1. amorphous InGaZnO4 of low density (4.75 g/cm³), hydroxyl's O at interstitial H (charge +1): r2SCAN with a full core hole (remark: such values missed their lab check; a learned potential made the glass; some sites aren't minima in HSE06; some sites include a lasting rearrangement of the glass) shift in the centre of gravity of the O K-edge absorption with respect to the same atom in the absence of the defect, mean across 33 sites 0.88 eV, O K-edge XANES centroid shift vs. the same atom without the defect (min of 33 sites) 0.52 eV, shift in the center of gravity of the O K-edge absorption spectrum relative to the same atom in the defect-free structure, highest value among 33 sites 1.36 eV, O K-edge XAS centroid shift std. dev. (1σ, 33 sites) 0.22 eV, O K-edge absorption centroid shift relative to the same atom without the defect, averaged over the 4 sites coordinated by 1 Ga and 1 Zn 0.83 eV, centroid shift of the O K-edge X-ray absorption, same atom with versus without the defect, mean over 4 sites bonded to 2 In 0.89 eV